According to r2SCAN meta-GGA, La₂Yb in P3̄m1 has a formation enthalpy of 0.00 eV/atom. According to r2SCAN meta-GGA, Sc₃BN in P3m1 has a formation enthalpy of -0.90 eV/atom. At the vdW-DF3-opt2 level, GaGe₄SCl in R3m shows a formation enthalpy of -0.33 eV/atom. According to r2SCAN meta-GGA, Ca4CdO5 in I4/m has a formation enthalpy of -2.85 eV/atom. According to r²SCAN+rVV10, K₄WGeP₄ in I222 has a formation enthalpy of -0.46 eV/atom. According to r²SCAN+rVV10, Ge2ICl3 in Cm has a formation enthalpy of -0.75 eV/atom. According to r2SCAN meta-GGA, NbAsSe in Immm has a formation enthalpy of -0.71 eV/atom. According to HSE06 hybrid DFT, Ba₂BiScO₆ in Fm3̄m has a formation enthalpy of -2.48 eV/atom.